Simulation summary

| Formula | Symmetry | Method | Result |
|---|---|---|---|
| NaLi2Ba3H9 | P-3m1 | r²SCAN | mean force-constant self-term for Na 77 N/m; mean force-constant self-term for Li 53 N/m; mean force-constant self-term for Ba 72 N/m; mean force-constant self-term for H 37 N/m |
| gallium(II) sulfide (GaS) | P-6m2, No. 187 | r2SCAN+rVV10 | mean force-constant self-term for Ga 172 N/m; mean force-constant self-term for S 152 N/m |
| Sr3Ta6Si4O26 | P-62m | r²SCAN | mean force-constant self-term for Sr 57 N/m; mean force-constant self-term for Ta 519 N/m; mean force-constant self-term for Si 754 N/m; mean force-constant self-term for O 283 N/m |
| CrRh2Te4 | C2/m, No. 12 | r²SCAN | mean force-constant self-term for Cr 86 N/m; mean force-constant self-term for Rh 152 N/m; mean force-constant self-term for Te 123 N/m |
| antiperovskite Sc3AlC | - | r²SCAN | mean force-constant self-term for Sc 144 N/m; mean force-constant self-term for Al 77 N/m; mean force-constant self-term for C 184 N/m |
| Ba3Si2P4 | C2/c | r2SCAN+rVV10 | mean force-constant self-term for Ba 66 N/m; mean force-constant self-term for Si 200 N/m; mean force-constant self-term for P 119 N/m |
| RbHgF5 | C2/m, No. 12 | r²SCAN | mean force-constant self-term for Rb 30 N/m; mean force-constant self-term for Hg 611 N/m; mean force-constant self-term for F 101 N/m |
| SrMnAsF | P4/nmm, No. 129 | r²SCAN | mean force-constant self-term for Sr 94 N/m; mean force-constant self-term for Mn 110 N/m; mean force-constant self-term for As 119 N/m; mean force-constant self-term for F 74 N/m |
| gallium arsenide (GaAs) | P42/mnm, No. 136 | r2SCAN+rVV10 | mean force-constant self-term for Ga 153 N/m; mean force-constant self-term for As 177 N/m |
| natrolite (Na2Al2Si3O10·2H2O) | - | r²SCAN | mean force-constant self-term for Na 54 N/m; mean force-constant self-term for Al 482 N/m; mean force-constant self-term for H 276 N/m; mean force-constant self-term for Si 777 N/m; mean force-constant self-term for O 393 N/m |
| NaNiIO6 | P312, No. 149 | r²SCAN | mean force-constant self-term for Na 43 N/m; mean force-constant self-term for Ni 582 N/m; mean force-constant self-term for I 810 N/m; mean force-constant self-term for O 252 N/m |
| Mg3HgSe4 | P-43m, No. 215 | r2SCAN+rVV10 | mean force-constant self-term for Mg 98 N/m; mean force-constant self-term for Hg 71 N/m; mean force-constant self-term for Se 113 N/m |
| thallium hexafluoroarsenate (TlAsF6) | R-3, No. 148 | r²SCAN | mean force-constant self-term for Tl 25 N/m; mean force-constant self-term for As 819 N/m; mean force-constant self-term for F 180 N/m |
| CuMnIn4S8 | R3m | r²SCAN | mean force-constant self-term for Cu 49 N/m; mean force-constant self-term for Mn 101 N/m; mean force-constant self-term for In 128 N/m; mean force-constant self-term for S 117 N/m |
| Sr6Cr9O2S22 | R-3, No. 148 | r²SCAN | mean force-constant self-term for Sr 54 N/m; mean force-constant self-term for Cr 210 N/m; mean force-constant self-term for O 177 N/m; mean force-constant self-term for S 121 N/m |
| potassium heptafluoroprotactinate(V) (K2PaF7) | C2/c, No. 15 | r²SCAN | mean force-constant self-term for K 39 N/m; mean force-constant self-term for Pa 507 N/m; mean force-constant self-term for F 98 N/m |
| C6H2NF5 | Cc, No. 9 | r2SCAN+rVV10 | mean force-constant self-term for C 800 N/m; mean force-constant self-term for H 283 N/m; mean force-constant self-term for N 819 N/m; mean force-constant self-term for F 264 N/m |
| CoPt7 | Fm-3m, No. 225 | r²SCAN | mean force-constant self-term for Co 91 N/m; mean force-constant self-term for Pt 188 N/m |
| Zr2MoO6 | P-1, No. 2 | r2SCAN+U | mean force-constant self-term for Zr 340 N/m; mean force-constant self-term for Mo 386 N/m; mean force-constant self-term for O 213 N/m |
| SrNi12B6 | R-3m, No. 166 | r²SCAN | mean force-constant self-term for Sr 90 N/m; mean force-constant self-term for Ni 196 N/m; mean force-constant self-term for B 166 N/m |
| M-fergusonite erbium niobate | - | r²SCAN | mean force-constant self-term for Er 219 N/m; mean force-constant self-term for Nb 599 N/m; mean force-constant self-term for O 228 N/m |
| BeIn2S4 | I-42m, No. 121 | r²SCAN | mean force-constant self-term for Be 128 N/m; mean force-constant self-term for In 163 N/m; mean force-constant self-term for S 143 N/m |
| La3ONS2 | C2/m, No. 12 | r²SCAN | mean force-constant self-term for La 167 N/m; mean force-constant self-term for O 116 N/m; mean force-constant self-term for N 150 N/m; mean force-constant self-term for S 80 N/m |
| GAB (GdAl3(BO3)4) | R32, No. 155 | r²SCAN | mean force-constant self-term for Gd 222 N/m; mean force-constant self-term for Al 314 N/m; mean force-constant self-term for B 640 N/m; mean force-constant self-term for O 377 N/m |
| PdIr2F9 | P321, No. 150 | r²SCAN | mean force-constant self-term for Pd 126 N/m; mean force-constant self-term for Ir 693 N/m; mean force-constant self-term for F 148 N/m |
| CoMnSc2O6 | P21/c, No. 14 | r2SCAN+U | mean force-constant self-term for Co 211 N/m; mean force-constant self-term for Mn 477 N/m; mean force-constant self-term for Sc 211 N/m; mean force-constant self-term for O 206 N/m |
| Mg2Co3CrS8 | R-3m, No. 166 | r²SCAN | mean force-constant self-term for Mg 122 N/m; mean force-constant self-term for Co 237 N/m; mean force-constant self-term for Cr 208 N/m; mean force-constant self-term for S 167 N/m |
| FePd5 | Cmmm, No. 65 | r²SCAN | mean force-constant self-term for Fe 83 N/m; mean force-constant self-term for Pd 148 N/m |
| Cs3Sc2Cl9 | R-3c | r2SCAN+rVV10 | mean force-constant self-term for Cs 26 N/m; mean force-constant self-term for Sc 182 N/m; mean force-constant self-term for Cl 66 N/m |
| Ga2AlAsTe3 | Cm, No. 8 | r2SCAN+rVV10 | mean force-constant self-term for Ga 132 N/m; mean force-constant self-term for Al 140 N/m; mean force-constant self-term for As 161 N/m; mean force-constant self-term for Te 112 N/m |
| Ca2MnGeO6 | P21/c, No. 14 | r2SCAN+U | mean force-constant self-term for Ca 139 N/m; mean force-constant self-term for Mn 416 N/m; mean force-constant self-term for Ge 362 N/m; mean force-constant self-term for O 204 N/m |
| NaLi3Si6 | Pnma, No. 62 | r²SCAN | mean force-constant self-term for Na 30 N/m; mean force-constant self-term for Li 37 N/m; mean force-constant self-term for Si 160 N/m |